In the lab, AlF3 (R-3c) shows a density of 3.07 g/cm³ (288 to 298 K). According to DFT (PBE), AlF3 in Pm-3m (started as Pm-3m) has a lattice constant a of 3.640 Å, a density of 2.892 g/cm³, a mean distance to the nearest neighbour of 1.820 Å and a shortest distance from Al to another atom of 1.820 Å. At the r2SCAN meta-GGA level, ordered Hf0.25Ti0.75O2 in C222, no. 21 shows a lattice constant a of 5.409 Å, a lattice constant b of 9.873 Å, a lattice constant c of 5.416 Å, a density of 5.168 g/cm³ and a mean distance to the nearest neighbour of 1.941 Å. At the r2SCAN meta-GGA level, Al2AsGaSr in P3m1, no. 156 shows a lattice constant a of 4.233 Å, a lattice constant c of 7.534 Å, a density of 4.065 g/cm³ and a mean distance to the nearest neighbour of 2.649 Å. Measurements on PbFCl (P4/nmm) find a = 4.09, c = 7.21 Å (matlockite) and a density of 7.05 g/cm³ (matlockite). According to DFT (PBE), matlockite (PbFCl) in P4/nmm has a lattice constant a of 4.141 Å, a lattice constant c of 7.375 Å, a density of 6.873 g/cm³ and a mean distance to the nearest neighbour of 2.749 Å.